Simulation summary

ZrNb2N3 [R32], C-for-N substitution (C_N), 16.7% C doping by r²SCAN → lattice constant a 5.295 Å, lattice constant c 16.57 Å, mean distance from the doped site to its 6 nearest neighbours 2.235 Å, change in volume per atom 0.922 %
SrLaNi10 [Pmmm], Al-for-Ni substitution (Al_Ni) (site 3 of 5), site fraction 1/20 by GGA-PBEsol → lattice constant a 3.890 Å, lattice constant b 4.985 Å, lattice constant c 8.611 Å, mean distance from the doped site to its 6 nearest neighbours 2.432 Å, change in volume per atom 1.235 %
Zr4VCN4 [Cm], Ti-for-Zr substitution (Ti_Zr) (site 4 of 4), site fraction 1/12 by r²SCAN → lattice constant a 5.536 Å, lattice constant b 3.197 Å, lattice constant c 12.98 Å, mean distance from the doped site to its 6 nearest neighbours 2.236 Å, change in volume per atom -1.338 %
Ru7Rh2Ni [P3m1] by r²SCAN → lattice constant a 2.695 Å, lattice constant c 21.14 Å